Calculated properties

- Ag2BeGeS4 (I-4, no. 82): DD-r²SCANH with spin-orbit coupling excess of the least direct gap over the band gap by DD-r2SCANH 0.00 eV
- CdGaAsS (R3m, no. 160): DD-r²SCANH with spin-orbit coupling excess of the least direct gap over the band gap by DD-r2SCANH 0.00 eV
- Ba7Bi4O (C2/m, no. 12): DD-r²SCANH with spin-orbit coupling excess of the least direct gap over the band gap by DD-r2SCANH 0.04 eV
- Ag3BO3 (R-3c): DD-r²SCANH with spin-orbit coupling excess of the least direct gap over the band gap by DD-r2SCANH 0.14 eV